Calculated properties

tetragonal Sr$_4$SbTe$_2$Br (I4/mmm) by r2SCAN+rVV10 => average Bader volume per Sr atom 21.0 Å^3, average Bader volume per Sb atom 57.4 Å^3, average Bader volume per Te atom 53.6 Å^3, average Bader volume per Br atom 42.3 Å^3
Pd4Cu3Zn (I4/mmm) by r2SCAN => average Bader volume per Pd atom 15.8 Å^3, average Bader volume per Cu atom 11.0 Å^3, average Bader volume per Zn atom 10.7 Å^3
tetragonal PdCaBN (P4/nmm) by r2SCAN => average Bader volume per Ca atom 12.5 Å^3, average Bader volume per Pd atom 17.2 Å^3, average Bader volume per B atom 5.5 Å^3, average Bader volume per N atom 18.6 Å^3
CsCr3F9 (P6/mmm) by r2SCAN+U => average Bader volume per Cs atom 34.4 Å^3, average Bader volume per Cr atom 8.1 Å^3, average Bader volume per F atom 14.4 Å^3
orthorhombic Zn$_2$SiO$_4$ (zinc silicate) (Pnma) by r2SCAN => average Bader volume per Zn atom 9.0 Å^3, average Bader volume per Si atom 2.9 Å^3, average Bader volume per O atom 13.2 Å^3
tetragonal MnNa$_2$CsO$_4$ (I-42m) by r2SCAN+U => average Bader volume per Cs atom 32.3 Å^3, average Bader volume per Na atom 9.4 Å^3, average Bader volume per Mn atom 7.9 Å^3, average Bader volume per O atom 18.2 Å^3
tetragonal ZnRuNiTa (I-4m2) by r2SCAN => average Bader volume per Ta atom 13.2 Å^3, average Bader volume per Ni atom 12.8 Å^3, average Bader volume per Ru atom 17.4 Å^3, average Bader volume per Zn atom 11.6 Å^3
tetragonal CeTeCl (P4/nmm) by r2SCAN+rVV10 => average Bader volume per Ce atom 20.8 Å^3, average Bader volume per Te atom 39.0 Å^3, average Bader volume per Cl atom 23.2 Å^3
monoclinic In$_2$PtSr$_2$ (C2/m) by r2SCAN => average Bader volume per Sr atom 21.6 Å^3, average Bader volume per Pt atom 33.1 Å^3, average Bader volume per In atom 35.3 Å^3
hexagonal GaScZn$_3$BaO$_7$ (P6$_3$mc) by r2SCAN => average Bader volume per Ba atom 24.3 Å^3, average Bader volume per Zn atom 10.2 Å^3, average Bader volume per Sc atom 8.5 Å^3, average Bader volume per Ga atom 8.5 Å^3, average Bader volume per O atom 13.7 Å^3
triclinic C$_{15}$H$_{18}$N$_2$O$_5$ (P-1) by r2SCAN+rVV10 => average Bader volume per C atom 9.5 Å^3, average Bader volume per H atom 4.6 Å^3, average Bader volume per O atom 17.6 Å^3, average Bader volume per N atom 14.3 Å^3
rhombohedral ScAgLi$_2$F$_6$ (R3) by r2SCAN => average Bader volume per Li atom 3.1 Å^3, average Bader volume per Ag atom 18.5 Å^3, average Bader volume per Sc atom 8.4 Å^3, average Bader volume per F atom 14.2 Å^3
triclinic Hf$_3$YF$_{15}$ (P-1) by r2SCAN => average Bader volume per Y atom 11.5 Å^3, average Bader volume per Hf atom 9.4 Å^3, average Bader volume per F atom 13.8 Å^3
monoclinic PdYLa (P2$_1$/c) by r2SCAN => average Bader volume per La atom 28.5 Å^3, average Bader volume per Y atom 25.0 Å^3, average Bader volume per Pd atom 32.2 Å^3
B2 AuYb by r2SCAN => average Bader volume per Yb atom 16.1 Å^3, average Bader volume per Au atom 29.1 Å^3
tetragonal RuCs$_2$F$_6$ (I4/mmm) by r2SCAN => average Bader volume per Cs atom 34.9 Å^3, average Bader volume per Ru atom 10.3 Å^3, average Bader volume per F atom 16.0 Å^3
monoclinic SnSc$_6$As$_2$S$_3$ (C2/m) by r2SCAN => average Bader volume per Sc atom 11.2 Å^3, average Bader volume per Sn atom 33.4 Å^3, average Bader volume per As atom 29.6 Å^3, average Bader volume per S atom 26.5 Å^3
SrPdAuGe2 (I-4m2) by r2SCAN => average Bader volume per Sr atom 18.4 Å^3, average Bader volume per Pd atom 21.0 Å^3, average Bader volume per Au atom 23.9 Å^3, average Bader volume per Ge atom 19.8 Å^3
tetragonal InMg$_2$LaGe (I4mm) by r2SCAN => average Bader volume per La atom 26.1 Å^3, average Bader volume per Mg atom 7.7 Å^3, average Bader volume per In atom 42.3 Å^3, average Bader volume per Ge atom 38.3 Å^3
rhombohedral MnTl$_2$Te$_3$O$_{12}$ (R-3m) by r2SCAN => average Bader volume per Tl atom 29.8 Å^3, average Bader volume per Mn atom 6.6 Å^3, average Bader volume per Te atom 8.4 Å^3, average Bader volume per O atom 13.3 Å^3
tetragonal W$_2$AcNaO$_8$ (I-4) by r2SCAN => average Bader volume per Na atom 9.0 Å^3, average Bader volume per Ac atom 20.8 Å^3, average Bader volume per W atom 10.4 Å^3, average Bader volume per O atom 15.6 Å^3
CeZr$_{2}$F$_{11}$ (Ibam) by r2SCAN+U => average Bader volume per Ce atom 17.1 Å^3, average Bader volume per Zr atom 9.7 Å^3, average Bader volume per F atom 15.1 Å^3
monoclinic Rh$_4$BaSe$_8$ (C2/m) by r2SCAN => average Bader volume per Ba atom 26.9 Å^3, average Bader volume per Rh atom 15.7 Å^3, average Bader volume per Se atom 23.3 Å^3
rhombohedral AgKB$_2$Br$_8$ (R-3) by r2SCAN+rVV10 => average Bader volume per K atom 22.6 Å^3, average Bader volume per Ag atom 20.5 Å^3, average Bader volume per B atom 4.5 Å^3, average Bader volume per Br atom 33.4 Å^3